r²SCAN predicts that an O atom (bonded to 1 Ga and 3 Zn; 3.21 Å from the defect) at interstitial H (charge +1; as a hydroxyl; nearest metals Zn at 2.3 Å, Ga at 2.4 Å, Ga at 2.8 Å, Zn at 3.0 Å and Zn at 3.1 Å) in amorphous ternary oxide containing gallium and zinc in a mole ratio of 1 to 2 (remark: such values missed their lab check; a learned potential made the glass; includes a lasting rearrangement of the glass; the sign means little, as η is near 1) has a nuclear quadrupole coupling constant C_Q of ¹⁷O of -3.18 MHz and a η (EFG) of 0.94.
r2SCAN+rVV10//rev-vdW-DF2 predicts that cleavage of iodine from surface-bound SiFI₃, with SiFI₂ and I both staying adsorbed, on tetragonal WSi₂(112) terminated by silicon (remark: the same calculation in rev-vdW-DF2 missed its lab check; the saddle is mainly another motion than the bond's breaking) has a reaction barrier measured from the adsorbed reactant of 0.37 eV and an apparent activation energy relative to the gas-phase reactant of -0.39 eV.
RPBE gives the metal-to-metal interface of fcc Rh(111) with an interfacial S dose of 12.4 × 10¹⁴ at/cm² (listed bottom first, close-packed rows parallel across the junction, the two leads twinned) (remark: the same calculation in r2SCAN missed its lab check; an idealized interface; the parted faces rebuild; a small or negative work is unsure; a lower structure may exist) a work of separation W_sep at the weakest plane of 0.08 J m⁻².
optB88-vdW//rev-vdW-DF2 predicts that the surface species AlH₂(pentane-2,4-dionato) on aluminum/cobalt-terminated CoAl(110) (acac: acetylacetonate) (remark: the same calculation in rev-vdW-DF2 missed its lab check on binding energies; some starts fell apart, so it may be short-lived) has a G_ads (harmonic), 10 Pa, 200 °C of -1.98 eV, a G_ads (harmonic), 10 Pa, 300 °C of -1.70 eV and a G_ads (harmonic), 10 Pa, 400 °C of -1.43 eV.